r²SCAN predicts that K2Zn6O7 [P42/mnm] (+1.5% biaxial strain in the (100) plane, other dimensions held) (remark: doubtful) has a hole mass (harmonic mean over directions) of 1.445 m_e.

GGA-PBE predicts that Na3CaYSe4 [P-43m] has a hole mass (harmonic mean over directions) of 1.201 m_e.

r²SCAN predicts that monoclinic NaOH [P21/m] (remark: doubtful) has a hole mass (harmonic mean over directions) of 1.496 m_e.

GGA-PBEsol predicts that Hf₂N₂O [C2/c] (under biaxial strain of -1% in the (001) plane) has a hole mass (harmonic mean over directions) of 0.670 m_e, an energy relative to the unstrained cell of 3.847 meV/atom and a mean in-plane stress, positive in tension of -4.927 GPa.

PBE+D3 gives GeSi₃O₈ [C2] a hole mass (harmonic mean over directions) of 2.373 m_e.

GGA-PBEsol predicts that the indium aluminum sulfide InAlS₃ [R3c] (under biaxial strain of +1% in the (0001) plane) has a hole mass (harmonic mean over directions) of 0.671 m_e.

GFN1-xTB (tight binding) gives columbite TiO₂ (under biaxial strain of +0.75% in the (100) plane) a hole mass (harmonic mean over directions) of 1.165 m_e, an energy relative to the unstrained cell of 1.003 meV/atom and a mean in-plane stress, positive in tension of 2.315 GPa. When unstrained TiO2 (anatase, I41/amd) is measured, the hole mass is 0.8 m_e.

GGA-PBE predicts that the aluminum scandium nitride AlSc₂N₃ [P-3m1] has a hole mass (harmonic mean over directions) of 0.435 m_e, a shear modulus (Hill average) of 143.9 GPa, a Young's modulus (Hill average) of 351.9 GPa, an elastic constant C11 of 423.8 GPa and an elastic constant C12 of 120.3 GPa.

GGA-PBE gives Ge₂HfTiO₆ [Pmm2] (remark: doubtful) a hole mass (harmonic mean over directions) of 0.706 m_e.

PBE+D4 predicts that In2GaAlO6 [P-6m2] (remark: doubtful) has a hole mass (harmonic mean over directions) of 1.934 m_e.

GGA-PBE predicts that rhombohedral perovskite AlLaO₃ (under biaxial strain of -0.8% in the (0001) plane) has a hole mass (harmonic mean over directions) of 1.624 m_e, an energy relative to the unstrained cell of 2.059 meV/atom and a mean in-plane stress, positive in tension of -3.417 GPa.

r²SCAN gives rocksalt CsH a hole mass (harmonic mean over directions) of 0.756 m_e.